Formula & Symmetry & System & Method & Remark & Lattice thermal conductivity at 300 K (1e17 defects/cm³) [W/(m K)] & Lattice thermal conductivity at 300 K (1e18 defects/cm³) [W/(m K)] & Lattice thermal conductivity at 300 K (1e19 defects/cm³) [W/(m K)] & Lattice thermal conductivity at 300 K (1e20 defects/cm³) [W/(m K)] \\
\hline
4H-SiC & P6$_3$mc, #186 & $\mathrm{In_{C}}$, 4H polytype, C(h) site, q = -1, no phonon-carrier scattering, directionally averaged & r²SCAN + T-matrix and Boltzmann transport & this method missed its lab check on dopants that give free carriers; the defect's scattering is probably a little low & 423 & 392 & 298 & 140 \\